* Pd (110) [Fm-3m] on a CuCl (110) [F-43m] substrate: r2SCAN+rVV10 shortest interfacial contact distance 2.39 angstrom, interfacial dipole energy 0.0393 eV
* TiSi (110) [Pnma] on a Zn3Mo2O9 (001) [P2_1/m] substrate: r2SCAN+rVV10 shortest interfacial contact distance 1.69 angstrom, interfacial dipole energy -0.272 eV
* Im-3m Fe(110) on I-42d CuInTe2(110), fit 2: r2SCAN+rVV10 shortest interfacial contact distance 2.51 angstrom, interfacial dipole energy 0.291 eV
* SrNb4O6 (001) [P4/mmm] on a CaIn2P2 (0001) [P6_3/mmc] substrate, fit 2: r2SCAN+rVV10 shortest interfacial contact distance 3.25 angstrom, interfacial dipole energy -2.98 eV
* Pmmn CuTe(001) on Cmc21 ZrGeTe4(010): r2SCAN+rVV10 shortest interfacial contact distance 3.69 angstrom, interfacial dipole energy -0.0820 eV
* Pm-3m NdHg(100) on P4/nmm ThOTe(001): r2SCAN+rVV10 shortest interfacial contact distance 3.14 angstrom, interfacial dipole energy -1.29 eV
* C2/m Pt3Si(10-1) on Pnnm PtO2(100): r2SCAN+rVV10 shortest interfacial contact distance 1.67 angstrom, interfacial dipole energy -1.55 eV
* NbB (001) [Cmcm] on a CaO (100) [Fm-3m] substrate: r2SCAN+rVV10 shortest interfacial contact distance 2.12 angstrom, interfacial dipole energy 2.19 eV
* Im-3m Ta(110) on Fm-3m MgSe(100): r2SCAN+rVV10 shortest interfacial contact distance 2.70 angstrom, interfacial dipole energy 2.25 eV
* Mo5Si3 (110) [I4/mcm] on a GaSb (110) [F-43m] substrate: r2SCAN+rVV10 shortest interfacial contact distance 2.40 angstrom, interfacial dipole energy 0.0474 eV
* ZrSi2 (010) [Cmcm] on a ZnGeO3 (0001) [R-3] substrate: r2SCAN+rVV10 shortest interfacial contact distance 2.43 angstrom, interfacial dipole energy 0.134 eV
* NbP (001) [I4_1md] on a PbTiO3 (110) [Pm-3m] substrate: r2SCAN+rVV10 shortest interfacial contact distance 2.06 angstrom, interfacial dipole energy 0.738 eV